orthorhombic La4P3F (space group Cmmm) / r²SCAN+rVV10 / density of states at the Fermi level: 0.39 per eV per atom